DFT results

PBEsol+DMFT run on Cr2MoVN4 in P-6m2, -2.25% biaxial strain in the (0001) plane, other dimensions held finished: largest long-lived d-shell local moment in the paramagnetic state = 0.404 Bohr magnetons, largest unscreened (instantaneous) d-shell local moment = 1.895 Bohr magnetons, quasiparticle mass enhancement = 1.450
PBEsol+DMFT run on InTi2N MAX phase, +0.8% biaxial strain in the (10-10) plane finished: largest long-lived d-shell local moment in the paramagnetic state = 0.123 Bohr magnetons, largest unscreened (instantaneous) d-shell local moment = 1.563 Bohr magnetons, quasiparticle mass enhancement = 1.213